{"compound": "InGaZnO4", "space_group": "P2/m", "system": "Ir on Ga's site, Ga and Zn ordered in rows, charge 0, spin 1, about Cs symmetry, nucleus: Zn with 4 O at 1.96 to 2.00 Å, 3.44 Å from the atom with the most spin, mean of 2 alike", "method": "HSE06 hybrid DFT", "remark": "the isotropic part lacks core polarization", "a_iso(⁶⁷Zn) [MHz]": 3.27, "axial component (A∥ − A_iso)/2 of the ⁶⁷Zn hyperfine tensor [MHz]": 0.47}
{"compound": "aqueous conversion of [Ni(C3H4N2)2(OH)(H2O)3]⁺ (octahedral, triplet, ligand bound by 2 ring N, protonated at ring N ×2) to [Ni(C3H3N2)(C3H4N2)(H2O)4]⁺ (octahedral, triplet, ligand bound by 2 ring N, protonated at ring N)", "system": "balanced by liquid water; ligand, in any protonation state: imidazole", "method": "ωB97M-V/SMD//B3LYP-D4 with 12 explicit outer waters and a learned potential's vibrations", "remark": "not checked against measurements; unsure by about 10 kJ/mol", "standard Gibbs energy change (ΔG°, 25 °C) [kJ mol⁻¹]": 16.0}
{"compound": "AlV₂C", "space_group": "P6₃/mmc", "system": "Mn interstitial", "method": "r2SCAN meta-GGA", "Mn site moment, m(Mn) [Bohr magnetons]": 2.40, "trace of the relaxation volume tensor [Å3]": 14.1, "shortest Mn-Al interatomic distance [Å]": 2.18, "shortest Mn-V interatomic distance [Å]": 2.45}
{"compound": "amorphous In-Ga oxide (In:Ga = 1:2)", "system": "O atom (bonded to 2 In and 2 Ga; to 2 In and 1 Ga without the defect; 2.48 Å from the defect) at an O vacancy holding one H (charge -1; as H on metal; the missing O was bonded to 3 Ga; nearest metals Ga at 1.9 Å, Ga at 2.1 Å, Ga at 2.4 Å, Ga at 2.7 Å and Ga at 3.4 Å)", "method": "r2SCAN meta-GGA", "remark": "not checked against measurements; a learned potential made the glass; it may ionize in a larger cell; metals trap two of the electrons, and in HSE06 such forms are almost never as stable as charge +1; without the cell's charged background, about 0.2 eV higher per unit of positive charge; with the core hole its sign may differ", "initial-state ΔBE(O 1s) vs. the O mean in the defect-free film [eV]": 0.20, "initial-state oxygen 1s core-electron binding energy minus that of the same atom without the defect [eV]": 0.20}